- FeCo5Ga4 (1 1 0) in P4/mmm, no. 123, 4.0 Å thin film: PBEsol net magnetic moment 0.70 μB per atom
- TaFe4Al3 (1 1 0) in P4/mmm, no. 123, 4.1 Å thin film: PBEsol net magnetic moment 0.72 μB per atom
- CaMnOS in Cmc21, (100) surface, 7.5 Å film: HISS (remark: not the ground state) net magnetic moment 1.25 μB per atom
- NdRhSi3 (1 0 0) in I4mm, no. 107, 4.2 Å thin film: PBEsol net magnetic moment 0.70 μB per atom
- RhCo2 (1 0 0) in P4/nmm, no. 129, 6.5 Å thin film: PBEsol net magnetic moment 1.23 μB per atom
- Fe2Pd3Ni, slab cut parallel to the (100) plane, thickness ≈ 12 Å, indexed as {112} in the underlying tetragonal cell, Co substituted for the outermost Fe: PBEsol net magnetic moment 1.20 μB per atom
- YHf4Co5 (1 0 1) in P4/mmm, no. 123, 9.2 Å thin film: PBEsol net magnetic moment 0.20 μB per atom
- MnFe2Ni2 in P4/mmm, no. 123: PBEsol (remark: doubtful: it relaxed to a cell whose proportions differ from the given one's by over 8%) net magnetic moment 1.06 μB per atom